DFT results

We ran ωB97M-V/SMD//B3LYP-D4 on the aqueous oxidation of the Al-N bond of Al(OH)2(H2O)-NH2 (a cluster model of AlN) by H2O2 (3 further explicit waters, etchant at 1 mol/L, multistep oxidation) (remark: this method missed its lab check; probably too high, as this functional overestimates saddles with a long O-O bond; includes the metal's uptake of water; the metal may hold too few waters) and found that its electronic energy of the second transition state relative to the separated reactants (N-O forms, Al-N breaks, O-O breaks and H transfer) is 97.5 kJ/mol.
We ran ωB97M-V/SMD//B3LYP-D4 on the aqueous cleavage of the Si-Si bond of Si(OH)3-Si(GeH3)3 (a cluster model of SiGe) by HF2⁻ (3 further explicit waters, etchant at 1 mol/L, associative path) (remark: this method missed its lab check; the vibrations don't confirm a saddle) and found that its electronic energy of the second transition state relative to the separated reactants (Si-Si breaks) is -34.9 kJ/mol.
When the aqueous cleavage of the Zr-O bond of ZrF3-OZr(OH)3 (a cluster model of ZrO2) by H3PO4 (3 further explicit waters, etchant at 1 mol/L, a path on which the metal first binds the new group) is calculated with ωB97M-V/SMD//B3LYP-D4 (remark: this method missed its lab check; includes the metal's uptake of water; the metal may hold too few waters; forms with a further bridge, which can be much lower, were left out), the electronic energy of the second transition state relative to the separated reactants (H transfer) is -194.4 kJ/mol and the electronic energy of the third transition state relative to the separated reactants (Zr-O forms) is -209.8 kJ/mol.
When the cleavage of the Zn–O bond in the Zn(OH)(H2O)2–OZn(OH)(H2O)2 cluster (a model of In, Ga, Zn or Sn oxide, e.g. IGZO or ITO) by aqueous H2PO4⁻ (3 additional explicit waters, etchant concentration 1 mol/L, via initial coordination of the entering group to the metal) is calculated with ωB97M-V/SMD//B3LYP-D4 (remark: this method missed its lab check; includes the metal's uptake of water; the metal may hold too few waters; forms with a further bridge, which can be much lower, were left out), the electronic energy of the second transition state relative to the separated reactants (H transfer) is -104.0 kJ/mol and the electronic energy of the third transition state relative to the separated reactants (Zn-O breaks) is -98.8 kJ/mol.
We ran ωB97M-V/SMD//B3LYP-D4 on aqueous HF etching of the Hf–O bond of Hf(OH)3-OZr(OH)3 (cluster model of doped/mixed HfO2) (3 additional explicit waters, etchant concentration 1 mol/L, via initial coordination of the entering group to the metal) (remark: this method missed its lab check; includes the metal's uptake of water; the metal may hold too few waters; forms with a further bridge, which can be much lower, were left out) and found that its electronic energy of the second transition state relative to the separated reactants (Hf-O breaks) is -153.8 kJ/mol.
When the aqueous cleavage of the Nb-O bond of NbO(OH)2-ONbO(OH)2 (a cluster model of Nb2O5) by F⁻ (3 further explicit waters, etchant at 1 mol/L, a path on which the metal first binds the new group) is calculated with ωB97M-V/SMD//B3LYP-D4 (remark: this method missed its lab check; no saddle was found, so a constrained structure stands in for it; includes the metal's uptake of water; the metal may hold too few waters; forms with a further bridge, which can be much lower, were left out), the electronic energy of the second transition state relative to the separated reactants (Nb-O breaks) is -103.7 kJ/mol.